Simulation summary

formula & space group & case & functional & remark & result \\
\hline
tetragonal Li8Ag & I4/mmm & - & r2SCAN & - & density of electronic states g(E) within roughly 0.2 eV on either side of the Fermi level 0.429 states/eV per atom \\
tetragonal Cs2UO4 & I4/mmm & under biaxial strain of +2.25% in the (001) plane & HSE06 & - & theoretical Eg (direct) 3.760 eV \\
rhombohedral AgLaSe2 & R-3m & - & MACE-MPA-0 (machine-learned potential) & - & lowest zone-center optical phonon frequency (negative if imaginary) 32.27 cm^-1 \\
triclinic C12H12Br4CuN2 & P-1 & - & LDA & doubtful: a missing or small moment may come from starting with too little spin, or none & density of electronic states g(E) within roughly 0.4 eV on either side of the Fermi level 0.088 states/eV per atom \\
TiRuAl & Amm2 & +1.5% uniaxial strain along [001] & r2SCAN & - & d_max from Ti to its first coordination shell 3.148 Å; mean transverse strain ε_trans -0.474 % \\
trigonal ordered In1.75Al0.25NP & P3m1 & - & r2SCAN & - & formation energy from the elements -0.14 eV per atom \\
Pb2ZrO2Se2 & I4/mmm & +3% uniaxial strain along [110], other dimensions held & DD-r²SCANH & - & theoretical Eg (direct) 2.523 eV \\
Mg2La3Sn & Cmmm & -1.2% uniaxial strain along [010] & PBEsol & - & density of electronic states g(E) within roughly 0.2 eV on either side of the Fermi level 0.962 states/eV per atom; strain energy per atom 0.493 meV/atom; uniaxial stress (tension positive) -0.452 GPa \\
Pb2STe & P4/mmm & - & HSEsol & - & theoretical bandgap 0.41 eV \\
monoclinic Hf2Ag2ZnF14 & C2/m & - & r2SCAN & - & unit-cell parameter a 8.956 Å; length of lattice vector b 6.630 Å; cell parameter along the c axis 9.056 Å; D_calc 5.585 g/cm³; mean nearest-neighbor separation 2.018 Å; angle between the a and c axes of the conventional cell 91.17 deg \\
monoclinic C26H12Br4FeO2S12 & C2/c & +2% (001) biaxial strain, out-of-plane dimension fixed & r2SCAN & - & magnetic moment per atom 0.09 μ_B/atom \\
rhombohedral Pb3HgS2Se2 & R3m & - & GW (G₀W₀@r²SCAN) & - & theoretical bandgap 1.24 eV \\
rhombohedral Co3PO7 & R3m & - & PBEsol & not the ground state & spin polarisation in the vicinity of the Fermi level -3.45 %; maximum site-projected spin moment 0.506 μ_B \\
orthorhombic ZnAg2SnS4 & I222 & - & AM05 & - & formation energy from the elements -0.29 eV per atom \\
tetragonal KScNb2O6 & I-42m & - & LDA & - & mean atomic volume 11.7 Å3/atom \\
PbSrPBr & R3m & +1.5% uniaxial strain along [1-100], other dimensions held & HSE06 & - & theoretical bandgap 1.93 eV \\